DFT results

1. orthorhombic InAl2P3 (Imm2, No. 44): GW (G0W0@PBEsol) calculated VBM–CBM gap 2.20 eV
2. hexagonal diamond elemental silicon (P63/mmc, No. 194): DFT (r2SCAN) calculated VBM–CBM gap 0.62 eV; vs measured: optical gap = 1.2 eV (4H, single crystal)
3. CoW2 (Fm-3m): DFT (r2SCAN) calculated VBM–CBM gap 0.00 eV
4. monoclinic Cu3Al2InO6 (C2/m, No. 12): DFT-PBEsol calculated VBM–CBM gap 1.32 eV
5. 2H-zinc monosulfide, +2.4% [0001] uniaxial strain: GW (G0W0@PBE) calculated VBM–CBM gap 3.28 eV; vs measured: unstrained ZnS (2H, P63mc): band gap = 3.91 eV (2 K, gap at Gamma)
6. rock-salt KCl (Fm-3m): DFT-PBE calculated VBM–CBM gap 5.10 eV; vs measured: band gap = 8.7 eV
7. 3C-SiC (F-43m), at 8 GPa: HSE06@PBE calculated VBM–CBM gap 2.24 eV; vs measured: SiC (β (cubic, diamond-type), F-43m) at ambient pressure: band gap = 2.2 eV
8. cubic thallium monochloride (Fm-3m, No. 225): WC calculated VBM–CBM gap 2.08 eV; vs measured: TlCl (cubic, Pm-3m): band gap = 3.2 eV
9. brucite MgH2O2 (P-3m1), +3% biaxial strain in the (0001) plane, other dimensions held: PBE+D3(BJ) calculated VBM–CBM gap 4.29 eV
10. tetragonal PdAuSn (I4/mmm, No. 139), lattice parameters set to CuAuSn values: WC calculated VBM–CBM gap 0.00 eV
11. tetragonal AlBP2 (P-4m2, No. 115): GW (G0W0@PBE) calculated VBM–CBM gap 1.32 eV
12. tetragonal ordered Sc0.5In0.5N (P-4m2, No. 115): GW (G0W0@PBEsol) calculated VBM–CBM gap 2.13 eV